Computed values

Q: What does HSE06+D3(BJ)//r2SCAN+rVV10 give for a 2-atom Nb cluster on β-Si3N4(10-10) with 4.5 NH2 and 4.5 NH per nm² (unreacted with the surface) (remark: the same calculation in r2SCAN+rVV10 missed its lab check; may include a change of the surface itself; rests on an intact structure that is metastable against reacting with the surface; the flat form isn't level)?
A: The energy of the heaped or upright form relative to the flat-lying form is -0.19 eV.